First-principles data

Pb2CdSnTe4 (space group P4mm), -0.8% biaxial strain in the (110) plane by LDA → density of states within about 0.2 eV of the Fermi level 0.139 states/eV per atom
monoclinic AgAl6 (space group C2/m, No. 12), in the CuAl6 lattice by r2SCAN+SOC → density of states within about 0.2 eV of the Fermi level 0.362 states/eV per atom
rock-salt zirconium nitride (space group Fm-3m, No. 225), under biaxial strain of +1.6% in the (110) plane, other dimensions fixed by LDA → density of states within about 0.2 eV of the Fermi level 0.329 states/eV per atom, mean Fermi velocity 10.16 10⁵ m/s, energy relative to the unstrained cell 11.35 meV/atom, mean in-plane stress, positive in tension 9.813 GPa
orthorhombic Ag2Ca (space group Imma, No. 74), under biaxial strain of +3% in the (010) plane, other dimensions fixed by BEEF-vdW → density of states within about 0.2 eV of the Fermi level 0.389 states/eV per atom, energy relative to the unstrained cell 14.66 meV/atom, mean in-plane stress, positive in tension 3.021 GPa
NbGa3 (space group I4/mmm), +0.8% uniaxial strain along [001] by PBEsol+SOC → density of states within about 0.2 eV of the Fermi level 0.164 states/eV per atom, mean Fermi velocity 3.390 10⁵ m/s
rhombohedral In2NP (space group R3m, No. 160) by PBEsol → density of states within about 0.2 eV of the Fermi level 0.127 states/eV per atom
orthorhombic C2HfTa2 (space group Immm, No. 71) by HSEsol → density of states within about 0.2 eV of the Fermi level 0.237 states/eV per atom, shear modulus (Hill average) 160.2 GPa, Young's modulus (Hill average) 393.2 GPa, Poisson's ratio (Hill average) 0.227, longitudinal speed of sound in a polycrystal 5.701 km/s, transverse speed of sound in a polycrystal 3.387 km/s
tetragonal Al2CaCu4 (space group I4/mmm, No. 139) by r2SCAN-L → density of states within about 0.2 eV of the Fermi level 0.325 states/eV per atom
rhombohedral AuBa2Cu (space group R3m, No. 160), -2.4% strain applied along the [1-100] axis by PBEsol → density of states within about 0.2 eV of the Fermi level 0.675 states/eV per atom, mean Fermi velocity 3.487 10⁵ m/s, energy relative to the unstrained cell 2.455 meV/atom, uniaxial stress, positive in tension -0.874 GPa
orthorhombic C2Ta2Zr (space group Immm, No. 71) by r2SCAN → density of states within about 0.2 eV of the Fermi level 0.304 states/eV per atom, Drude plasma energy (mean over directions) 4.470 eV, resistivity times mean free path, ρλ (mean over directions) 15.50 10⁻¹⁶ Ω m²
RuB (space group P63/mmc) by optB88-vdW → density of states within about 0.2 eV of the Fermi level 0.256 states/eV per atom, mean Fermi velocity 6.651 10⁵ m/s
cubic NPt6Zn2 (space group Fm-3m, No. 225) by HISS → density of states within about 0.2 eV of the Fermi level 0.446 states/eV per atom
cubic MnNiTaTi (space group F-43m, No. 216), biaxial ε_∥ = +0.5%, (001) plane by r2SCAN → density of states within about 0.2 eV of the Fermi level 1.102 states/eV per atom, mean Fermi velocity 2.813 10⁵ m/s, energy relative to the unstrained cell 0.576 meV/atom, mean in-plane stress, positive in tension 1.318 GPa
tetragonal C3Ge2Si5 (space group I-4m2, No. 119), biaxial ε_∥ = +1.6%, (001) plane by r2SCAN → density of states within about 0.2 eV of the Fermi level 0.125 states/eV per atom, mean in-plane stress, positive in tension 3.235 GPa
tetragonal CdNi6Ti (space group P4/mmm, No. 123) by r2SCAN → density of states within about 0.2 eV of the Fermi level 0.683 states/eV per atom, spin polarisation near the Fermi level -76.00 %, largest spin moment on one atom 0.358 μB
β-Cr2N (space group P-31m) by SCAN+rVV10 → density of states within about 0.2 eV of the Fermi level 0.968 states/eV per atom
tetragonal FeMnRu4Ta2 (space group I4/mmm, No. 139) by r2SCAN+rVV10 → density of states within about 0.2 eV of the Fermi level 0.498 states/eV per atom, spin polarisation near the Fermi level 49.25 %, largest spin moment on one atom 3.769 μB
rhombohedral Ag3Au2 (space group R-3m, No. 166) by HSE06 → density of states within about 0.2 eV of the Fermi level 0.228 states/eV per atom
GeSn4C (space group Cm), at 3 GPa by v2-sregTM → density of states within about 0.2 eV of the Fermi level 0.128 states/eV per atom
orthorhombic Al4Mo3Rh (space group Cmmm, No. 65), in the Ru3RhAl4 lattice by BEEF-vdW → density of states within about 0.2 eV of the Fermi level 0.704 states/eV per atom
tetragonal Al4Co (space group I4/mmm, No. 139), applied [110]–[001] shear of +3.38% by HSE06 → density of states within about 0.2 eV of the Fermi level 0.313 states/eV per atom
eta-AuSn4 (space group Ccce), +1.6% uniaxial strain along [001], other dimensions held by r2SCAN → density of states within about 0.2 eV of the Fermi level 0.411 states/eV per atom, energy relative to the unstrained cell 2.130 meV/atom, uniaxial stress, positive in tension 1.562 GPa
orthorhombic lanthanum cobaltite (space group Imma, No. 74) by BEEF-vdW → density of states within about 0.2 eV of the Fermi level 0.298 states/eV per atom
L12 Fe3Pt (space group Pm-3m, No. 221), biaxial ε_∥ = -1.2%, (110) plane by PBEsol → density of states within about 0.2 eV of the Fermi level 1.222 states/eV per atom, mean Fermi velocity 3.033 10⁵ m/s, spin polarisation near the Fermi level -25.27 %, largest spin moment on one atom 2.565 μB, energy relative to the unstrained cell 3.440 meV/atom, mean in-plane stress, positive in tension -3.798 GPa; vs experiment: unstrained Fe3Pt (ordered fcc, Pm-3m): ordered moment = 2.7 μB (for Fe)